Computed values

Formula & Symmetry & Functional & Mean atomic volume [Å3/atom] \\
\hline
Y4Pd3Zn & Pmm2 & r2SCAN & 23 \\
MgAtBr & C2/m & r2SCAN+rVV10 & 32 \\
Ra2I3Br & C2/m & r2SCAN+rVV10 & 47 \\
CaV2Al20 & Fd-3m & r2SCAN & 16 \\